Computed values

At the r2SCAN level, the recoil ejection of H from the surface of initially bare Ge(100), with buckled dimers (p(2×2)), then modified (added HCl: 0.8 per nm²) (kick along the outward normal to the H atom, which has 1 H-Ge bond to the surface and lies 0.52 Å below the highest atom, 1.28 nm² cell at 0 K) shows a hydrogen–germanium bond length to the surface before the kick of 1.55 Å and a Bader charge on the kicked H atom before the kick of -0.27 e.